DFT results

formula & space group & case & theory & remark & result \\
\hline
Y$_{4}$Au$_{3}$Cd & P4/mmm, no. 123 & - & vdW-DF3-opt1 & - & average volume per atom 23 Å3/atom \\
Mg$_{2}$SiGeAs$_{4}$ & I$\bar{4}$, no. 82 & - & LDA & - & longitudinal sound speed in the polycrystalline material 4.982 km s⁻¹; polycrystalline shear wave velocity 2.616 km s⁻¹; Debye temperature (elastic) 304.9 K \\
GaAl$_{2}$NP$_{2}$ & Imm2, no. 44 & - & r²SCAN & - & effective mass of electrons 0.20 m_e \\
ordered Ge$_{0.625}$Si$_{0.375}$ & Cm, no. 8 & biaxial ε$_{∥}$ = +1%, (010) plane & Tersoff (force field) & without LO-TO splitting & ω$_{max}$(Γ) 433 cm^-1 \\
RuCoNiAl$_{3}$ & P4mm, no. 99 & +2% (001) biaxial strain, out-of-plane dimension fixed & HSE12 & - & N(E) within ~0.2 eV of E$_{F}$ 0.174 states/eV per atom; strain energy per atom 13.78 meV/atom; avg. in-plane stress (+ = tension) 8.734 GPa \\
Ta$_{3}$NbAs$_{4}$S$_{4}$ & Pm, no. 6 & - & BEEF-vdW & - & N(E) within ~0.4 eV of E$_{F}$ 0.662 states/eV per atom \\
Be$_{2}$CdHgS$_{4}$ & I$\bar{4}$, no. 82 & - & PBEsol & - & ε$_{s}$ 11 \\
Pb$_{4}$Cd$_{2}$Se$_{5}$Te & P$\bar{3}$m1, no. 164 & - & MACE-MPA-0 (machine-learned potential) & - & C$_{44}$ 21.01 GPa; Voigt-Reuss-Hill Poisson ratio ν$_{VRH}$ 0.328; longitudinal sound speed in the polycrystalline material 3.011 km s⁻¹; polycrystalline shear wave velocity 1.523 km s⁻¹; Debye temperature (elastic) 165.9 K \\
In$_{2}$BSb$_{3}$ & P3m1, no. 156 & - & SG4 & - & Hill-averaged shear modulus G$_{H}$ 18.81 GPa; E$_{VRH}$ 50.26 GPa; C$_{11}$ 68.10 GPa; C$_{12}$ 39.38 GPa; C$_{13}$ 35.39 GPa; C$_{33}$ 112.8 GPa \\
YSc$_{2}$In$_{3}$Te$_{6}$ & C2/m, no. 12 & - & SevenNet-0 (machine-learned potential) & - & average volume per atom 33 Å3/atom \\
Sr$_{2}$CaTe$_{3}$ & P$\bar{3}$m1, no. 164 & - & PBEsol on HSE06 bands + spin-orbit coupling & - & orientation-averaged electron mobility at 300 K 70.02 cm2/V·s; electron mobility (⊥ c, 300 K) 69.99 cm2/V·s; 300 K electron mobility along the crystallographic c-axis 70.08 cm2/V·s; direction-averaged hole drift mobility at 300 K 52.06 cm2/V·s; μ$_{h}$ (⊥ c, 300 K) 50.13 cm2/V·s; c-axis μ$_{p}$ at 300 K 55.94 cm2/V·s \\
MgZn$_{2}$Al$_{2}$O$_{6}$ & R3m, no. 160 & - & optB88-vdW & - & average volume per atom 11 Å3/atom \\
RuO4 & C2/c & at 3 GPa & HSE06+D3 & - & average volume per atom 14 Å3/atom \\
RbAuSe & Cmcm & - & r2SCAN+D3(BJ) & - & one-third of the trace of the high-frequency dielectric tensor 4.553; orientationally averaged refractive index in the long-wavelength limit 2.134 \\
NaRbO2 & Imm2 & - & HSE06 & - & average volume per atom 20 Å3/atom \\
barium divanadate (Ba$_{2}$V$_{2}$O$_{7}$) & C2/m, no. 12 & - & r²SCAN & - & average volume per atom 18 Å3/atom \\